DFT results

compound & space group & case & theory & remark & result \\
\hline
LiInSi2O6 pyroxene(001) surface & - & d_slab = 10.1 Å & r2SCAN+D3(BJ) & - & surface energy σ 1.62 J/m2 \\
Al16 Pt7 Ti6 & No. 225 & - & rVV10 & doubtful: it includes the strain energy of another functional's geometry & ΔH_f -0.74 eV atom⁻¹ \\
Sc2Pd3Sn2 & R3m & (11-20) surface, 6.8 Å film & r2SCAN+SOC & doubtful: it includes the strain energy of another functional's geometry & surface energy σ 1.28 J/m2 \\
Br1 Cs1 Hg1 I2 & No. 11 & - & HISS & doubtful & harmonic average of the effective mass of holes over crystal directions 0.970 m_e \\
Hf5C4N & C2/m & neutral O interstitial, 30-atom cell & PBEsol & - & density of states N(E) averaged over approximately E_F ± 0.4 eV 0.167 states/eV per atom \\
Ta5Ru & P4/mmm & (110) surface, 9.1 Å film & rev-vdW-DF2 & - & work function Φ 4.93 eV \\
Al1 Cu11 & No. 189 & gold atom occupying a copper lattice site (site 4 of 4), 1 of 33 replaced & r2SCAN+SOC & doubtful: it includes the strain energy of another functional's geometry & substitution energy -0.08 eV \\
Au1 Te4 Y5(001) surface & No. 87 & d_slab = 9.1 Å & r²SCAN & - & work function Φ 3.18 eV \\
HgZn4S4Se & Imm2 & - & PET-OMat-S (machine-learned potential) & - & incompressibility 61 GPa \\
Al6 Fe1 & No. 63 & cobalt atom occupying an aluminum lattice site (site 3 of 3), 1 of 24 replaced & r²SCAN & - & a-axis length 7.427 angstrom; b-axis lattice constant 6.347 angstrom; lattice constant c 8.590 angstrom; average distance from the impurity site to the 11 nearest atoms 2.698 angstrom; relative change in volume per atom -1.405 % \\
Al1 As6 Ga2 In3 & No. 6 & neutral vacant indium site (site 1 of 3), 24-atom supercell, elemental reference states & rMS-RPBEl & doubtful: it includes the strain energy of another functional's geometry & formation energy E_f 2.82 eV \\
C3 N1 Ti3 V1 & No. 160 & arsenic atom occupying a nitrogen lattice site, 1 of 4 replaced & r²SCAN & - & density of states N(E) averaged over approximately E_F ± 0.4 eV 0.320 states/eV per atom \\
ordered MoSe0.5Te1.5 & No. 10 & phosphorus atom occupying a selenium lattice site, 1 of 4 replaced & HSE06 & doubtful: it includes the strain energy of another functional's geometry & substitution energy 1.23 eV \\
Ag1 Au2 Cu1 Ge8 P8 & No. 3 & - & PBEsol & - & average volume per atom 18.5 Å3/atom \\
As1 Ba2 Ge1 N1(010) surface & No. 11 & d_slab = 8.4 Å & r²SCAN & - & computed direct gap E_g,dir 0.529 eV \\
InGa2AlAs4 & P-42m & - & HSE06 & - & computed largest energy gap near the Fermi level 1.292 eV; computed energy gap between occupied and unoccupied states 1.292 eV \\